MnCoPdNi (Pmmm, orthorhombic), biaxially strained by +0.5% in the (001) plane by PBEsol → electronic DOS in a window of about ±0.2 eV centered on the Fermi energy 1.245 states/eV per atom, spin polarisation near the Fermi level -13.10 %, max. atomic spin moment ms 3.160 μB, energy relative to the unstrained structure 0.281 meV/atom, average in-plane normal stress (+ tensile, − compressive) 1.121 GPa
NbWC (P3m1, trigonal), uniaxial strain ∥ [112̄0]: +1%, transverse dimensions constant by r2SCAN → electronic DOS in a window of about ±0.2 eV centered on the Fermi energy 0.345 states/eV per atom, average Fermi velocity 6.590 10⁵ m/s